Task: estimate the r2SCAN ΔSCF result for Sn on Y's site in cubic Y2O3 (Ia-3) (charge -1, on the Y site with 6 O at 2.28 Å, atom: Y with 6 O at 2.17 to 2.39 Å, 3.6 Å from the defect) (remark: such values missed their lab check, which had only other elements).
Answer: Y 3d core-level shift relative to the same site in the perfect crystal -0.47 eV, ΔE$_{B}$(Y 3d) relative to the perfect-crystal Y site average -0.50 eV, Y 3d initial-state CLS vs. the equivalent site in defect-free bulk -0.42 eV and final-state relaxation contribution to the Y 3d BE shift from the perfect-lattice value at the same site -0.05 eV